Computed values

At the PBEsol on r²SCAN geometries level, Fe migration by the vacancy mechanism in AuAl2 in Fm-3m (on Al's site, paired with a vacancy of Al) (remark: not checked against measurements) shows a solute–vacancy binding energy (positive = attractive) of 0.29 eV.